According to RPBE ΔSCF on r²SCAN+rVV10 geometries, a surface Co atom (bonded to 9 Co, and to Ti of the adsorbate; 0.1 Å below the adsorbate-free surface's top heavy atom; one of 2 alike) beside the adsorbed product of the step TiCl3* → TiCl2* + Cl* (earlier: TiCl4 dissociates at its bond to Cl) on bare Co(0001) surface (adsorption density 1.19 nm⁻²) (remark: its lab check passed, but had no case like this; its calibration, in a metal, may not carry over; the product may have lower forms; about the mean of a spin-split line) has an EB(Co 2p3/2) (EF = 0, calibrated to one experimental line) of 778.37 eV.